Calculated properties

Compound; Space group; Functional; Result
ruthenium gold phosphide RuAu3P3; P2_1/m; r2SCAN+rVV10; average volume per atom 16.4 Å^3/atom
CrTiO3; P-1; r2SCAN+U; "shear modulus G 97 GPa; Young's modulus 252 GPa"
copper carbide Cu2C; P-3m1; DFT-r2SCAN; "mass density 7.19 g/cm3; energy relative to the most stable decomposition products 21 meV/atom; atomization energy per atom 5.11 eV/atom; total DOS at the Fermi energy 0.19 per eV per atom"
AcCuO3; Pm-3m; r2SCAN+U; average volume per atom 12.0 Å^3/atom